r²SCAN predicts that NSbZr2 (P6_3/mmc, No. 194) has a volume of 17.5 Å³ per atom.
r2SCAN+rVV10 gives O4SeSi (Pnma, No. 62) a volume of 14.7 Å³ per atom.